Simulation summary

At the r²SCAN+rVV10 level, antipolar o-Hf0.75Zr0.25O2 (Pbca) with Ge substituted at 6.25% of the cation sites (σ = 0, single SQS configuration, Hf23Zr7Ge2O64) shows an effective coordination number of germanium of 5.7, an average bond length of Ge of 1.946 Å, an effective coordination number of hafnium of 6.8, an average bond length of Hf of 2.131 Å, an effective coordination number of zirconium of 6.8 and an average bond length of Zr of 2.145 Å.
According to DFT-r2SCAN, an O atom (bonded to 2 In and 2 Zn; 2.52 Å from the defect) at an O vacancy holding one H (charge +1; as H on metal; the missing O was bonded to 4 In; nearest metals In at 2.1 Å, In at 2.2 Å, In at 2.4 Å, In at 2.7 Å and Zn at 3.0 Å) in amorphous mixed oxide of indium, gallium and zinc in the atomic proportions 2:1:3 (remark: such values missed their lab check; a learned potential made the glass) has a ¹⁷O quadrupole coupling constant (C_Q) of -1.71 MHz and a η (EFG) of 0.80.
At the PBEsol on r²SCAN geometries level, interstitial Fe in a-SiCN:H with 39 at.% H (average of the lowest-energy sites of the cells) (remark: not checked against measurements; the glass is a bond-switching model) shows a (+/2+) double donor level above the valence band of 0.50 eV and a (0/+) donor level above the valence band of 1.53 eV.
At the DFT-HSE06 level, Zr-site Co (Co_{Zr}) in m-zirconia (charge 0, spin 5/2, about C1 symmetry, nucleus: O with 1 Co at 2.14 Å and 2 Zr at 2.26 to 2.29 Å, 2.14 Å from the atom with the most spin) shows a p contribution to the site's PAW-sphere spin magnetisation of 0.743 electrons.
According to LDA on r²SCAN+rVV10 geometries, a shorted capacitor of tetragonal (P4mm) KNbO3 (001) between Rh-ended RhAl(001) electrodes (16 cation planes thick, ending in NbO2 below and KO above, CsCl-type RhAl strained to fit the film, abrupt single-domain model, polarized toward the top interface) (remark: not checked against measurements; the electrode is strained by up to 5.6%; sensitive to the k-mesh; carriers spilled into the film in r2SCAN+rVV10, so barriers and fields reflect a pinned band edge, not the interface) has an out-of-plane electric field in the film (negative when opposite to the polarization) of -0.5 MV/cm.
According to PBE0-D3(BJ)/SMD//B3LYP-D4, the Ge(GeH3)3-H germanium model cluster with its Ge-H bond oxidized by H2O2 + HCl in aqueous solution (1 mol dm⁻³ preassociated etchant, 3 further water molecules treated explicitly, oxidation in one elementary step) (remark: this method missed its lab check) has a reactant-complex free energy at 25 °C, referenced to the free reactants of 28.3 kJ mol⁻¹, a Gibbs energy at 25 °C of the activated complex (forming Ge···O and H···O, breaking Ge···H and O···O) minus that of the isolated reactants of 102.5 kJ mol⁻¹ and a relative free energy of the product complex (PC) at 25 °C, with the sum of the isolated reactants set to zero of -352.8 kJ mol⁻¹.
According to r²SCAN+rVV10, wurtzite AlN with Ca on 8.33% of the cation sites and Ti on 8.33% of the cation sites ((0001) film at 0% biaxial strain, one quasi-random Al40Ca4Ti4N48 cell, uniform polarization reversal through the layered hexagonal structure) (remark: this method missed its lab check; real films switch at far lower fields) has an E_c (intrinsic, max. path slope, forward) of 32.7 MV/cm and a backward-switching intrinsic E_c, from the steepest gradient of the energy–polarization path of 31.4 MV/cm.
At the r²SCAN+rVV10 level, a T-phase (P4mm) BaTiO3 (001) layer between two grounded Al (001) contacts (17 cation planes thick, ending in BaO, fcc Al strained to fit the film, started as one domain, polarity named as it started, at the interface that the polarization points away from) (remark: not checked against measurements; the film split into two opposed domains, so its polarization and field are only means; an electrode reconstructed) shows a number of contacts from film O to electrode Al, normalized by interface area of 6.4 per nm², a shortest O(film)–Al(electrode) distance of 1.78 Å, an average O(film)–Al(electrode) bond length of 1.78 Å, a number of contacts from film Ba to electrode Al, normalized by interface area of 31.8 per nm², a shortest Ba(film)–Al(electrode) distance of 3.31 Å and an average Ba(film)–Al(electrode) bond length of 3.56 Å.
According to rev-vdW-DF2, decomposition of adsorbed CHCHC to adsorbed CHC and adsorbed CH on the Ir(100) surface has a carbon–carbon distance in the transition structure (bond being broken) of 1.99 Å, an abs(ν_imag) at the TS, rigid slab of 399 cm⁻¹, a total net Bader charge of the adsorbed species in the TS geometry of -0.59 e and a ZPE difference between transition state and initial state of -0.09 eV.
According to r²SCAN+rVV10, the reaction O-H* + O-GaMe2* → (O)2GaMe* + CH4 (later ligand exchange; following O-H* + GaMe3 → O-GaMe2* + CH4; the grafted Ga is bonded to two O of the surface) on monoclinic HfO2(001) hydroxylated to 7.6 bridging OH/nm² (1.06 nm² surface cell) has an E_HOMO (slab, vs. vacuum, before reaction) of -6.45 eV and an energy of the slab's lowest unoccupied state relative to the vacuum level before reaction of -2.32 eV.
According to harmonic transition-state theory on r²SCAN+rVV10//rev-vdW-DF2, the reaction SiH3CH3* → CH3* + SiH3* on Co/Si-terminated CoSi(100) precovered with 0.6 iPr-dad per nm² (1.56 nm² cell, iPr-dad: 1,4-diisopropyl-1,4-diazabutadiene) (remark: the same calculation in rev-vdW-DF2 missed its lab check on clean surfaces' barriers; the barrier may be too high, as the path starts above the reactants' lowest state; the slab's lower magnetic state isn't used) has a log10 of the reactive sticking probability at 300 °C, assuming no blocking by the layer of -3.7.
At the DD-RSH-CAM level, Hf-site Cd (Cd_{Hf}) in HZO (HfZrO4) [P2_1, #4] (atomically ordered alloy) shows a (2-/0) transition level above the valence band of 1.88 eV and a (2-/0) transition level below the conduction band of 4.84 eV.